CaMg8 in I4/mmm; anisotropic Eliashberg theory in r2SCAN; anisotropic Migdal–Eliashberg critical temperature Tc (r²SCAN, SOC-corrected where applicable): 0.0 K
CsCuSe2 in P21/c; HSE06; calculated lowest direct bandgap: 1.88 eV
BaMg5Ga3 in Cmcm, (021) surface; r2SCAN; E_vac − EF: 3.18 eV
cesium metaphosphate in P21/c; r2SCAN+rVV10; κL along a at room temperature (BTE, r2SCAN): 0.96 W/(m K); κph(300 K) parallel to b from the Peierls–Boltzmann equation at the r²SCAN level: 3.56 W/(m K); r2SCAN BTE lattice thermal conductivity along c at room temperature: 1.06 W/(m K); Λ50 at room temperature (phonon BTE, r2SCAN): 6.6 nm; isotope-pure κph at room temperature, averaged over directions (BTE, r2SCAN): 1.92 W/(m K); 4-phonon to total scattering rate ratio for heat-carrying modes (phonon BTE, r2SCAN, 300 K): 20.1 %
Ta3N5 in Cmcm; HSE06; calculated lowest direct bandgap: 2.48 eV
AcN in P63mc; r2SCAN; shear modulus μ: 18 GPa; Young modulus: 50 GPa
Mg3MoO6 in R3; Boltzmann equation in r2SCAN; relative coherence contribution to the lattice thermal conductivity at room temperature (BTE, r2SCAN): 7.01 %; lattice thermal conductivity anisotropy κ_max/κ_min at room temperature (r2SCAN): 1.1; lattice thermal conductivity along the least conductive direction at room temperature (r2SCAN): 6.13 W/(m K); r2SCAN average phonon linewidth-to-frequency ratio at room temperature: 2.0 %; lattice thermal conductivity (κxx + κyy + κzz)/3 at room temperature (r2SCAN, BTE): 6.53 W/(m K)
AlCuHg2S4 in I-4; r2SCAN; shear modulus μ: 24 GPa; Young modulus: 64 GPa
BeP2Sn in I-42d, bands: hse06, direction: fastest, kelvin: 300, field: 100, length: 50, height: 0.45; ensemble Monte Carlo (on r2SCAN's valleys corrected by HSE06, with an input set by hand) (remark: with an input chosen by hand); μe along the field (Monte Carlo): 500 cm²/Vs
MnInAlS4 in I-4; r2SCAN+rVV10 with independent particles and HSE06's gap, at long wavelengths; independent-particle birefringence Δn in the long-wavelength limit: 0.025; index of refraction n(λ → ∞) at the independent-particle level: 2.27
Cl8In2Mn3 in C2/m; r2SCAN; total magnetic moment per atom: 0.00 μB per atom
Ag2CdGeTe4 in I-4; perturbation theory (r2SCAN); electronic dielectric constant supplied to AMSET: 11.7